We ran r2SCAN+rVV10 on orthorhombic TbMgAlTe4 in Pnma and found that its crystal density is 5.28 g/cm3 and its decomposition energy ΔEd (compound minus competing phases) is 22 meV atom⁻¹.
When orthorhombic K2HfO3 in Cmcm is calculated with DFT-r2SCAN, the crystal density is 4.76 g/cm3 and the energy of cohesion is 5.48 eV per atom.